DFT results

HfO2/SiO2 on Si0.5Ge0.5(001) pseudomorphically strained to Si, model's 8 Ge atoms bonded to four Ge in the Si0.5Ge0.5 in a stack by PBEsol on HSE06 geometries (remark: atoms' shifts narrowly missed their lab check; one small model of the interface; the alloy is an ordered stand-in) → mean initial-state Ge 2p binding-energy shift (relative to the mean line inside the Si0.5Ge0.5) 0.01 eV, lowest initial-state Ge 2p binding-energy shift (relative to the mean line inside the Si0.5Ge0.5) -0.03 eV, highest initial-state Ge 2p binding-energy shift (relative to the mean line inside the Si0.5Ge0.5) 0.05 eV
amorphous In-Ga-Zn oxide (In:Ga:Zn = 1:2:1), Ga atom (with a share of the trapped electrons; neighbours O at 1.90, 1.99, 2.00 and 2.20 Å; nearest metal Zn at 2.45 Å; 2.6 Å from the defect) at interstitial H (charge -1; as a hydroxyl; nearest metals Ga at 2.5 Å, Ga at 2.6 Å, Ga at 2.6 Å, Ga at 2.6 Å and In at 2.6 Å) by HSE06 ΔSCF on r²SCAN geometries (remark: not checked against measurements; a learned potential made the glass; metals trap two of the electrons, and in HSE06 such forms are almost never as stable as charge +1; without the cell's charged background, about 0.2 eV higher per unit of positive charge) → core-level Ga 2p binding-energy shift (relative to its element's mean in the defect-free film) -0.95 eV
wurtzite ZnO in P63mc, #186, zinc vacancy adjacent to a hydrogen interstitial, charge 0, spin 1/2, about C1 symmetry, nucleus: O with 4 Zn at 1.95 to 1.99 Å, 3.02 Å from the atom with the most spin by PBEsol on HSE06 geometries → isotropic ¹⁷O hyperfine coupling a -1.38 MHz, axial ¹⁷O hyperfine coupling b (A∥ = a + 2b) -6.92 MHz, quadrupole coupling eQVzz/h of ¹⁷O -0.56 MHz, net spin on the atom (in its Voronoi cell) 0.041 electrons
substitutional Ti impurity at a lattice site 2.1 Å beneath the (111) surface of Cu by rev-vdW-DF2 → height of Ti above the clean surface's top atoms -1.97 Å, displacement of Ti from the lattice site 0.09 Å, distance from Ti to the nearest Cu 2.55 Å, Bader charge of Ti 1.24 e, largest displacement of a host atom 0.11 Å
methylated amorphous SiO2 as a model for SiOCH, with 2.8 Si–CH3 nm⁻² and 1.4 OH nm⁻², reaction O-H* + Ru(tmm)(CO)3 → O-Ru(CO)3(tmm·H)* (Ru(tmm)(CO)3 = tricarbonyl(trimethylenemethane)ruthenium) at a full inhibitor layer of butyltrihydroxysilane (bound by Si(nBu)(OH)3 → SiC4H11O3* + H*; 2.8 per nm²), in-plane cell area 1.45 nm² by rev-vdW-DF2//r²SCAN+rVV10 (remark: not checked against measurements; one patch of a glass that a learned potential made; the slab may have a lower form) → reaction energy (from the separated reactants to the adsorbed products) 1.10 eV
OH-terminated α-Al2O3(0001) with a bridging-OH coverage of 15.3 per nm², reaction O-H* + RuCp2 → O-Ru(C5H5)* + CpH (first ligand exchange), in-plane supercell area 1.37 nm² by RPBE//r²SCAN+rVV10 (remark: r2SCAN+rVV10 missed its lab check on barriers; a lower path may exist; includes a rearrangement after desorption) → overall barrier (largest rise from any state to a later one, desorption included) 4.15 eV
w-AlN, hydrogen interstitial adjacent to interstitial nitrogen, charge -1, spin 1/2, about Cs symmetry, nucleus: H with 1 N at 1.01 Å, part of the defect, 2.81 Å from the atom with the most spin by DD-PBE0 on HSE06 geometries (remark: this charge is never the stable one) → isotropic ¹H hyperfine coupling a 75.1 MHz, axial ¹H hyperfine coupling b (A∥ = a + 2b) -7.49 MHz, net spin on the atom (in its Voronoi cell) 0.060 electrons
amorphous In-Ga-Zn oxide (In:Ga:Zn = 4:2:3), O atom (neighbours Zn at 1.93 Å (which has 4 O), Zn at 2.06 Å (4 O), Zn at 2.07 Å (4 O), In at 2.18 Å (5 O); 2.58 Å from the defect) at an O vacancy (charge +2; the missing O was bonded to 2 In and 2 Zn; nearest metals In at 2.2 Å, Zn at 2.3 Å, Zn at 2.4 Å, In at 2.5 Å and In at 3.4 Å) by r²SCAN ΔSCF (remark: not checked against measurements; a learned potential made the glass; without the cell's charged background, about 0.2 eV higher per unit of positive charge) → core-level O 1s binding-energy shift (relative to its element's mean in the defect-free film) 0.11 eV
Hf(HCl)(NH2)Cl3 adsorbed on Hf/N-terminated HfN(100) by rev-vdW-DF2 (remark: the program warned about an electronic state; some starts fell apart, so it may be short-lived) → Hf-N bond length within the adsorbate 2.20 Å, N-H bond length within the adsorbate 1.03 Å
a shorted capacitor of polar (Pca21) Hf0.5Zr0.5O2 (001) between Mo(110) electrodes, 8 cation planes thick, ordered alloy, bcc Mo strained to fit the film, abrupt single-domain model, polarization counted from cubic fluorite, with Ti in place of all the outermost cations at its top interface, polarized away from the top interface by RPBE on r²SCAN+rVV10 geometries (remark: not checked against measurements) → shift of the top interface's electron barrier from the stoichiometric interface's -0.29 eV
wurtzite Al0.67Sc0.33N with Y on 8.33% of the cation sites, (0001) film at +2% biaxial strain, one quasi-random Al28Sc16Y4N48 cell, uniform polarization reversal through the layered hexagonal structure by r²SCAN → spontaneous polarization (half the charge switched along c) 87.8 μC/cm²
amorphous InGaZnO4 bearing 6.9 OH groups per square nanometer, N atom (bonded to 2 C and Zr; accepting an H bond from O; one of 3 alike) of intact adsorbed Zr(NMe2)4, θ = 0.86 nm⁻² by HSE06 ΔSCF on r²SCAN+rVV10 geometries (remark: its lab check passed, but had no case like this; one small patch, and a learned potential made the glass; the surface is metastable, as it has a lower form; at best metastable, as a reacted form is lower) → core-level N 1s binding energy (from the vacuum level of the adsorbate-free surface, calibrated to one measured line) 402.72 eV
m-HfO2, strontium substitutional on hafnium, M_tot = 0 μ_B at q = 0, M_tot = 1 μ_B at q = -1, metastable state at q = 0 by r²SCAN (remark: one charge is never the lowest (negative U); this method missed its lab check) → transition level above valence band (0/-1) 0.18 eV, transition level below conduction band (0/-1) 4.41 eV
Ni3Si in Pm-3m, #221, nickel vacancy by r²SCAN + dilute-defect thermodynamics with r²SCAN vibrations (remark: this method missed its lab check on diffusion in compounds; uses lower magnetic states in which it wasn't relaxed) → log10 of the equilibrium concentration per lattice site at 400 °C (stoichiometric crystal) -10.5, log10 of the equilibrium concentration per lattice site at 400 °C (0.2 at.% excess Ni) -11.5, log10 of the equilibrium concentration per lattice site at 400 °C (0.2 at.% excess Si) -9.4
wurtzite GaN in P63mc, #186, tungsten interstitial, M_tot = 2 μ_B at q = +2, M_tot = 1 μ_B at q = +1, metastable state at q = +1 by r²SCAN (remark: such barriers missed their lab check, and real ones can be far lower) → classical capture barrier from the configuration-coordinate curves (hole capture at charge +1) 1.57 eV
gas-phase reaction La(thd)3 → La(thd)2 + thd, thd: 2,2,6,6-tetramethyl-3,5-heptanedionato by PBE0-D3(BJ) → La-O distance to the leaving ligand in the reactant 2.388 Å, total Wiberg-Mayer bond order to the leaving ligand 0.93, Bader charge on the leaving ligand in the reactant -0.77 e, electronic dissociation energy to unrelaxed fragments 597 kJ/mol